DFT results

Calculations on nickel monophosphide [Pbca] with r2SCAN+rVV10 yield a magnetic moment per atom of 0.00 Bohr magnetons per atom.
Calculations on Cu2RhBa [R3m] with DFT (r2SCAN) yield a shear modulus G of 24 GPa and a Young's modulus E of 65 GPa.
Calculations on Zr4N5 [C2/m] with DFT (r2SCAN) yield a Drude plasma frequency calculated with r2SCAN of 2.76 eV, a ρ(300 K) for 8 nm × 8 nm wire from r2SCAN of 70.6 μΩ-cm, a Ziman resistivity ρe-ph at T = 77 K (r²SCAN) of 7.21 μΩ-cm, a Drude transport lifetime τtr at room temperature of 7.08 fs, a temperature coefficient of the phonon-limited resistivity at room temperature in r2SCAN of 0.455 % per K and a r2SCAN electrical resistivity anisotropy ratio (max/min) of 4.78.
Calculations on Cu4Rh [R-3m] with DFT (r2SCAN) yield a bulk elastic modulus of 183 GPa.